DFT results

(111) surface of silicon with one F atop every top-layer Si atom, etch step ClF(g) → Cl (on the site's own Si) + F (on the site's own Si), with the surface's Si-Si (the named bond) and Si-F parted (the first reaction of ClF near the Si-Si back bond of (*Si)3SiF), 1.15 nm^2 surface supercell | HSE06-D3(BJ)//r2SCAN+rVV10 (remark: not checked against measurements) | pre-reaction adsorption energy, negative for a bound state: -0.09 eV | ΔE from the separated reactants to the product: -3.70 eV
α-cristobalite SiO2(101) with 2.4 OSiMe3 and 2.4 OH per nm², reaction O-H* + SiMe3(NMe2) → O-SiMe3* + HNMe2 (first ligand exchange), 1.63 nm² cell | HSE06-D3(BJ)//r2SCAN+rVV10 (remark: not checked against measurements) | adsorption energy prior to reaction, negative for binding: -0.52 eV | overall reaction energy, from separated reactants to separated products: -0.87 eV | reaction energy to the adsorbed product state, referenced to the separated reactants, before desorption: -1.15 eV | product desorption energy: 0.29 eV